Task: estimate the r²SCAN+rVV10 result for Ga3 I6 In1 Na2 (C2/m).
Answer: average Bader volume per Na atom 10.4 Å³, average Bader volume per In atom 30.6 Å³, average Bader volume per Ga atom 25.0 Å³ and average Bader volume per I atom 49.5 Å³